Within r2SCAN+U shifted to the HSE06 gap, Ba$_{2}$NiTe$_{3}$O$_{12}$ in R$\bar{3}$m, rhombohedral is found to have a n$_{⊥c}$ (λ = 589 nm) of 1.94 and a refractive index at 589 nm for light polarized along c of 2.01.
Within DFT (r2SCAN), YAuGa in Pnma, orthorhombic is found to have an occupation n_4d per Y atom of 2.0, a normalized first moment of the occupied Y 4d projected density of states about E$_{F}$ of -2.63 eV, an occupation n_5d per Au atom of 9.5, a normalized first moment of the occupied Au 5d projected density of states about E$_{F}$ of -5.25 eV, an occupation n_4s per Ga atom of 1.2 and a normalized first moment of the occupied Ga 4s projected density of states about E$_{F}$ of -6.68 eV.
RbPb$_{2}$NpBr$_{8}$ in P2/m, monoclinic was studied in r2SCAN+rVV10 shifted to the HSE06 gap, where its RI (long-wavelength limit) equals 1.93, its optical dielectric constant equals 3.73, its index of refraction at 589 nm equals 2.00, its static electronic birefringence equals 0.065, its birefringence at 589 nm equals 0.081 and its Abbe value equals 18.
Within r2SCAN with spin–orbit coupling, CsRh$_{2}$F$_{7}$ in C2/c, monoclinic is found to have a valence-band spin splitting Δ$_{v}$ of 0.00 meV, an α (VB spin splitting) of 0.00 eV Å, a spin-orbit-induced spin splitting in the conduction band of 0.00 meV and a spin-splitting parameter α of the conduction band of 0.00 eV Å.